hybrid DFT (HSE06) run on β-SiC, defect pair of an O dopant on a C site and a Si vacancy defect (O_C–Vac_Si), 3C polytype, charge -1, spin 1/2, about Cs symmetry, nucleus: Si with 4 C at 1.83 to 1.91 Å, 1.83 Å from the atom with the most spin, mean of 2 alike (remark: the isotropic part lacks core polarization) finished: isotropic ²⁹Si hyperfine coupling a = 30.4 MHz, axial ²⁹Si hyperfine coupling b (A∥ = a + 2b) = 0.98 MHz
PBEsol on HSE06 geometries run on alpha-quartz SiO2 (P3221), Al on Si's site next to B on Si's site, charge -1, spin 1/2, about C1 symmetry, nucleus: Si with 4 O at 1.59 to 1.63 Å, 3.24 Å from the atom with the most spin (remark: HSE06, which gave the structure, may spread the hole too far; the isotropic part lacks core polarization) finished: isotropic ²⁹Si hyperfine coupling a = 2.72 MHz, axial ²⁹Si hyperfine coupling b (A∥ = a + 2b) = -0.44 MHz
r2SCAN on HSE06 geometries run on beta-Si₃N₄ (No. 176), Cr dopant on a Si site (Cr_Si), charge -2, spin 2, about Cs symmetry, nucleus: Si with 4 N at 1.66 to 1.75 Å, 3.01 Å from the atom with the most spin, mean of 2 alike (remark: the isotropic part lacks core polarization) finished: isotropic ²⁹Si hyperfine coupling a = -8.35 MHz, axial ²⁹Si hyperfine coupling b (A∥ = a + 2b) = -0.58 MHz
PBEsol on HSE06 geometries run on Si, Y interstitial defect (Yᵢ), charge +1, spin 1, about C3v symmetry, nucleus: Si with 4 Si at 2.34 to 2.54 Å and 1 Y at 2.82 Å, 2.82 Å from the atom with the most spin, mean of 3 alike (remark: the ground state is unsure; the isotropic part lacks core polarization) finished: isotropic ²⁹Si hyperfine coupling a = 1.30 MHz, axial ²⁹Si hyperfine coupling b (A∥ = a + 2b) = -1.48 MHz
hybrid DFT (HSE06) run on sinoite (Si₂N₂O), defect pair of a C dopant on a N site and a H interstitial defect (C_N–Hᵢ), charge -1, spin 1/2, about C1 symmetry, nucleus: Si with 1 O at 1.63 Å, 2 N at 1.73 to 1.75 Å and 1 C at 1.77 Å, 2.65 Å from the atom with the most spin (remark: this charge is never the stable one; the isotropic part lacks core polarization) finished: isotropic ²⁹Si hyperfine coupling a = 9.82 MHz, axial ²⁹Si hyperfine coupling b (A∥ = a + 2b) = -2.61 MHz
PBEsol on HSE06 geometries run on zinc-blende SiGe (No. 216), defect pair of a B dopant on a Ge site and a H interstitial defect (B_Ge–Hᵢ), an ordered alloy, charge -1, spin 1/2, about C3v symmetry, nucleus: Si with 4 Ge at 2.39 to 2.41 Å, 3.71 Å from the atom with the most spin, mean of 3 alike (remark: this charge is never the stable one; probably depends on the cell's size; the isotropic part lacks core polarization) finished: isotropic ²⁹Si hyperfine coupling a = -24.4 MHz, axial ²⁹Si hyperfine coupling b (A∥ = a + 2b) = -0.87 MHz